Calculated properties

Nb2NiPt (space group P2/m, monoclinic) (2 + 2 superlattice) was studied in r2SCAN, where its mean distance from Pt to its 12 nearest neighbours equals 2.804 Å and its mean distance from Ni to its 12 nearest neighbours equals 2.747 Å.